[rev-vdW-DF2] (2×1) Si(001) with H termination everywhere else, band of the Ge-O stretch of OH bonded to Ge (one mode per cell) at the reacting site after the step H2O(g) → OH* + H* (at the two atoms of one dimer (bare Ge and bare Ge)), computational cell 2.4 nm² in area (remark: the product may have lower forms): harmonic wavenumber = 608 cm-1
[DFT (PBEsol)] a-SiO₂ with 4.1 surface OH sites per nm², band of the O-H stretch of hydrogen-bonded OH bonded to Si (the lower in wavenumber of 2 such; one mode per cell) at the reacting site after the step O-H* + O-Hf(C5H5)(NMe2)2* → (O)2Hf(C5H5)(NMe2)* + HNMe2 (earlier: HfCp(NMe2)3 binds at O-H and loses NMe2 as HNMe2), computational cell 1.5 nm² in area (remark: such values missed their lab check in r2SCAN+rVV10; one small patch, and a learned potential made the glass; the product may have lower forms): harmonic wavenumber = 2913 cm-1